First-principles data

1. Ge3Si3N8 [Pm], neutral silicon vacancy (site 3 of 3), 28 atoms per supercell, pure elements as reference: PBEsol energy of formation 11.46 eV
2. zinc-blende BeSe [F-43m], neutral interstitial lithium, Se-rich limit, 54-atom supercell: optB86b-vdW (remark: doubtful: it includes the strain energy of another functional's geometry) energy of formation 1.43 eV